Calculated properties

Formula, System, Theory, Remark, "Binding energy of the W 4f7/2 photoemission line (zero at the Fermi level, calibrated using one measured line) [eV]", ΔBE(W 4f7/2) vs. the substrate peak [eV]
clean W(110) surface, "surface W atom (bonded to 10 W, and to Al of the adsorbate; level with the adsorbate-free surface's top heavy atom; one of 2 alike) beside the adsorbed product of the step AlMe2(OiPr) → AlMe(OiPr)* + Me*, coverage 0.88 per nm²", RPBE ΔSCF on r²SCAN+rVV10 geometries, "its lab check passed, but had no case like this; the product may have lower forms", 30.98, -0.41